First-principles data

Q: What does r²SCAN give for Mn3FeNi2Ge2 (space group Fmmm)?
A: The mean Fe–neighbor distance (12 nearest neighbors) is 2.593 Å.

Q: What does PBEsol give for Cd2PdCuP2 (space group P-6m2)?
A: The average volume per atom is 17.1 Å³ per atom.

Q: What does PBEsol give for K2PdH6 (space group Fm-3m)?
A: The effective mass of electrons is 0.58 m_0.

Q: What does r²SCAN give for CdSnAsSb (space group R3m) (+4.5% strain along the [0001] axis, no transverse cell relaxation)?
A: The average distance from each atom to its closest neighbor is 2.686 Å, the d_min(As–first shell) is 2.605 Å and the longest As bond length in the first coordination shell is 2.636 Å.